crystal, system, theory, remark, quadrupole coupling C_Q of ¹¹⁵In [MHz]
a-InGaZnO4 at a low density of 5.53 g/cm³, "In atom (bonded to 5 O; 3.75 Å from the defect) at an O vacancy (charge 0; the missing O was bonded to 1 In and 2 Ga; nearest metals Ga at 1.5 Å, In at 1.7 Å, Ga at 2.5 Å, Zn at 3.3 Å and In at 3.4 Å)", LAK on r2SCAN geometries, "such values missed their lab check, which had only other elements; a learned potential made the glass", -193